First-principles data

| Compound | Case | Theory | Remark | Result |
|---|---|---|---|---|
| a-HfO$_2$ with an OH site density of 6.7 sites/nm² | reaction O-H* + Hf(NMe2)4 → O-Hf(NMe2)3* + HNMe2 (Hf(NMe2)4 = tetrakis(dimethylamido)hafnium) at a full inhibitor layer of isopropanol (bound by iPrOH + OH* → C3H7O* + H2O; 5.0 per nm²), less one molecule per cell,, cell footprint 1.19 nm² | ωB97M-V//r2SCAN+rVV10 | not checked against measurements; one patch of a glass that a learned potential made | E$_{TS}$ relative to the separated reactants 1.56 eV; activation energy from the adsorbed state 2.36 eV; increase in TS energy caused by the inhibitor, relative to the uninhibited surface, each at its best site 3.69 eV; reaction energy before product desorption, relative to the separated reactants 0.71 eV; ΔE$_r$ for non-interacting reactants going to non-interacting products 0.75 eV |
| clean (110) facet of W | reaction Hf(NEtMe)4 → C12H31HfN4* + H* (by C-H scission; Hf(NEtMe)4 = tetrakis(ethylmethylamido)hafnium) at a full inhibitor layer of aniline (bound by aniline → C6H6N* + ½ H2; 2.7 per nm²), less one molecule per cell,, cell footprint 1.48 nm² | optB88-vdW//r2SCAN+rVV10 | not checked against measurements; an unconfirmed saddle | E$_{TS}$ relative to the separated reactants -0.74 eV; activation energy from the adsorbed state 0.66 eV; increase in TS energy caused by the inhibitor, relative to the uninhibited surface, each at its best site 1.98 eV |